Q: What does PBEsol on HSE06 geometries give for Sr on Al's site in wurtzite AlN (P63mc) (charge +2, spin 3/2, about Cs symmetry, nucleus: Al with 4 N at 1.84 to 1.91 Å, 1.91 Å from the atom with the most spin, mean of 4 alike) (remark: the ground state is unsure; the isotropic part lacks core polarization)?
A: The isotropic ²⁷Al hyperfine coupling a is -6.09 MHz and the axial ²⁷Al hyperfine coupling b (A∥ = a + 2b) is 0.20 MHz.

Q: What does DD-PBE0 on HSE06 geometries give for C substituting for O complexed with Cu in an interstitial position in corundum (aluminum oxide) (charge +1, spin 1, about C1 symmetry, nucleus: Al with 5 O at 1.84 to 2.04 Å and 1 C at 2.02 Å, 2.02 Å from the atom with the most spin) (remark: the isotropic part lacks core polarization)?
A: The isotropic ²⁷Al hyperfine coupling a is 14.0 MHz and the axial ²⁷Al hyperfine coupling b (A∥ = a + 2b) is 2.62 MHz.